Formula & Symmetry & Case & Theory & Remark & Surface energy [J/m2] \\
\hline
Ga$_4$AlSb$_5$(100) surface & Imm2, orthorhombic & 4.4 Å film & PET-OMat-S (machine-learned potential) & - & 0.39 \\
ZrNb$_2$(010) surface & Fmmm, orthorhombic & 19.7 Å film & revPBE & doubtful: it includes the strain energy of another functional's geometry & 1.73 \\
Be3ZnS2Te2 & R3m & (11-20) surface, 5.8 Å film & r²SCAN & - & 0.42 \\
TiNbSi$_4$(010) surface & Amm2, orthorhombic & 7.0 Å film & GGA-PBEsol & - & 2.06 \\